At the HSE06-D3(BJ)//r2SCAN+rVV10 level, the reaction O-SiH3* + H2O2 → O-SiH2(OOH)* + H2 (co-reactant's ligand exchange; following O-H* + SiH3(NiPr2) → O-SiH3* + HNiPr2; the grafted Si is bonded to one O of the surface) on OH-terminated α-cristobalite SiO2(101), 4.9 single SiOH/nm² (lateral cell area of 1.63 nm²) (remark: r2SCAN+rVV10 missed its lab check on barriers; a lower path may exist) shows a ΔE‡ (from the adsorbed state) of 1.34 eV, a transition state energy with respect to the isolated reactants of 0.65 eV and an activation energy of the reverse reaction starting from the adsorbed products of 1.65 eV.